First-principles data

## cubic BeS(110)/orthorhombic Al2TiO5(010) interface
r2SCAN+rVV10 results
interface separation energy: 0.829 J/m²
shortest nearest-neighbor distance across the interface: 1.57 angstrom
interface dipole: 0.835 eV

## P63/mmc MoTe2(0001) on Fm-3m Be2C(111)
r2SCAN+rVV10 results
interface separation energy: 0.410 J/m²
shortest nearest-neighbor distance across the interface: 3.18 angstrom
interface dipole: 0.596 eV

## cubic Au(100)/cubic RbCl(100) interface
r2SCAN+rVV10 results
remark: this method failed a lab check: work of separation
interface separation energy: 0.406 J/m²

## Pm-3m SrTiO3(100) on P21/c Ba2TiO4(001), fit 2
r2SCAN+rVV10 results
interface separation energy: 1.17 J/m²
shortest nearest-neighbor distance across the interface: 1.91 angstrom
interface dipole: 1.71 eV

## rhombohedral MgCN2(01-12)/monoclinic TaON(100) interface
r2SCAN+rVV10 results
interface separation energy: 0.911 J/m²
shortest nearest-neighbor distance across the interface: 1.97 angstrom
interface dipole: -1.38 eV

## cubic Ir(100)/cubic NbC(100) interface, lattice match 2
r2SCAN+rVV10 results
interface separation energy: 4.11 J/m²
shortest nearest-neighbor distance across the interface: 2.06 angstrom
contact potential difference Φ(Ir) − Φ(NbC): 1.96 eV

## Fm-3m KBr(100) on I4/mmm Na4OI2(001)
r2SCAN+rVV10 results
interface separation energy: 0.335 J/m²
shortest nearest-neighbor distance across the interface: 3.22 angstrom
interface dipole: -0.673 eV

## orthorhombic ZrGe2(010)/cubic MgO(100) interface
r2SCAN+rVV10 results
remark: this method failed a lab check: work of separation
interface separation energy: 0.791 J/m²

## rhombohedral RbHoSe2(0001)/rhombohedral RbLuSe2(0001) interface, lattice match 2
r2SCAN+rVV10 results
interface separation energy: 1.23 J/m²
shortest nearest-neighbor distance across the interface: 3.38 angstrom
interface dipole: 0.0129 eV

## Cmcm ScGe(111) on Fm-3m Cu(100)
r2SCAN+rVV10 results
interface separation energy: 2.36 J/m²
shortest nearest-neighbor distance across the interface: 2.32 angstrom
contact potential difference Φ(ScGe) − Φ(Cu): -0.471 eV

## cubic Rh(110)/hexagonal AuSn(0001) interface
r2SCAN+rVV10 results
interface separation energy: 3.54 J/m²
shortest nearest-neighbor distance across the interface: 2.54 angstrom
contact potential difference Φ(Rh) − Φ(AuSn): 0.194 eV

## hexagonal TiB2(0001)/hexagonal NiSb(10-10) interface, lattice match 2
r2SCAN+rVV10 results
interface separation energy: 3.08 J/m²
shortest nearest-neighbor distance across the interface: 2.57 angstrom
contact potential difference Φ(TiB2) − Φ(NiSb): 0.165 eV

## cubic Cu(110)/orthorhombic Ni2Ge(100) interface
r2SCAN+rVV10 results
interface separation energy: 3.00 J/m²
shortest nearest-neighbor distance across the interface: 2.35 angstrom
contact potential difference Φ(Cu) − Φ(Ni2Ge): -0.285 eV

## cubic ZnTe(110)/cubic Lu2O3(110) interface
r2SCAN+rVV10 results
interface separation energy: 0.570 J/m²
shortest nearest-neighbor distance across the interface: 1.96 angstrom
interface dipole: 1.57 eV

## P63/mmc Zr(0001) on P63/m Si3N4(10-10)
r2SCAN+rVV10 results
remark: this method failed a lab check: work of separation
interface separation energy: 3.55 J/m²

## cubic BaO(100)/trigonal Sm2O2Se(01-11) interface
r2SCAN+rVV10 results
interface separation energy: 0.820 J/m²
shortest nearest-neighbor distance across the interface: 2.37 angstrom
interface dipole: -2.82 eV

## tetragonal TiAl(110)/cubic Li3Sb(111) interface
r2SCAN+rVV10 results
remark: this method failed a lab check: work of separation
interface separation energy: 1.10 J/m²

## hexagonal Co(10-11)/hexagonal Si3N4(10-10) interface
r2SCAN+rVV10 results
remark: this method failed a lab check: work of separation
interface separation energy: 2.92 J/m²

## Mo(110) bonded to VN(110) (rock salt type)
r2SCAN+rVV10 results
work of interfacial separation per unit area: 4.44 J/m²
work of adhesion (limited to the metal's work of cohesion): 4.44 J/m²
equilibrium contact angle: 71.6 degrees
vertical distance across the interface: 1.64 angstrom

## cubic Sc2O3(100)/cubic BaS(100) interface
r2SCAN+rVV10 results
interface separation energy: 1.19 J/m²
shortest nearest-neighbor distance across the interface: 2.46 angstrom
interface dipole: -0.272 eV

## Pbca ZnAs(100) on P42/nmc ZrO2(001)
r2SCAN+rVV10 results
interface separation energy: 0.636 J/m²
shortest nearest-neighbor distance across the interface: 2.04 angstrom
interface dipole: 0.460 eV

## Fm-3m ZrN(100) on Fm-3m TiN(100)
r2SCAN+rVV10 results
interface separation energy: 1.33 J/m²
shortest nearest-neighbor distance across the interface: 2.28 angstrom
contact potential difference Φ(ZrN) − Φ(TiN): -0.602 eV

## Fm-3m NaF(100) on R-3c Ga2O3(01-12)
r2SCAN+rVV10 results
interface separation energy: 0.648 J/m²
shortest nearest-neighbor distance across the interface: 1.99 angstrom
interface dipole: -2.03 eV

## orthorhombic V2MoO8(010)/rhombohedral Al2O3(0001) interface
r2SCAN+rVV10 results
interface separation energy: 1.00 J/m²
shortest nearest-neighbor distance across the interface: 1.83 angstrom
interface dipole: 0.489 eV